1. Sn2CdTe3 [No. 139], point defect Bi(Sn), 1 of 10 replaced: DFT (PBEsol) substitution energy E_sub 0.27 eV
2. NbS [No. 156], vanadium dopant on a Nb site, 1 of 18 replaced: PET-MAD-S 1.6 (machine-learned potential) substitution energy E_sub 0.43 eV
3. RhV3Ta2 [No. 194], point defect Ti(Ta), 1 of 12 replaced: DFT (r2SCAN) substitution energy E_sub 0.03 eV
4. Sc2C [No. 164], point defect Nb(Sc), 1 of 18 replaced: vdW-DF-cx (remark: doubtful: it includes the strain energy of another functional's geometry) substitution energy E_sub 0.22 eV
5. epsilon-Al8Fe5, point defect Ru(Fe) (13-fold site), 1 of 10 replaced: DFT (PBEsol) substitution energy E_sub -0.44 eV
6. Ta3B4 [No. 71], point defect Ru(Ta) (7-fold site), 1 of 15 replaced: MACE-MPA-0 (machine-learned potential) substitution energy E_sub 1.12 eV
7. AlInSc4N6 [No. 156], point defect Sn(In), 1 of 4 replaced: PET-OMat-S (machine-learned potential) substitution energy E_sub 0.32 eV
8. Sn2Ge2S3Se5 [P3m1], Al substituting for Sn (next to 6 Se), 1 in 6: r2SCAN+D3(BJ) substitution energy E_sub -0.74 eV